Simulation summary

wurtzite ZnO (space group P6_3mc), N–S complex (N(O)–S(O)), charge 0, spin 1/2, about Cs symmetry, nucleus: Zn with 3 O at 1.96 Å and 1 S at 2.29 Å, 5.22 Å from the atom with the most spin | hybrid DFT (HSE06) (remark: the isotropic part lacks core polarization) | isotropic ⁶⁷Zn hyperfine coupling a 3.79 MHz | axial ⁶⁷Zn hyperfine coupling b (A∥ = a + 2b) 1.39 MHz
ZnGaInO4 (space group P2/m), N–vacancy complex (N(O)–V(In)), Ga and Zn ordered in rows, charge -1, spin 1/2, on the In site with 6 O at a mean 2.19 Å and the O site with 1 Ga and 3 In at a mean 2.15 Å, about C1 symmetry, nucleus: Zn with 4 O at 1.93 to 2.10 Å, 2.92 Å from the atom with the most spin | hybrid DFT (HSE06) (remark: this charge is never the stable one; the isotropic part lacks core polarization) | isotropic ⁶⁷Zn hyperfine coupling a -1.69 MHz | axial ⁶⁷Zn hyperfine coupling b (A∥ = a + 2b) 0.33 MHz